Calculated properties

K₂ZnNiO₄ (#13) by DFT-r2SCAN → shear modulus 60 GPa, elastic modulus 154 GPa
Ta₄W₅ (#139) by DFT-r2SCAN → shear modulus 94 GPa, elastic modulus 251 GPa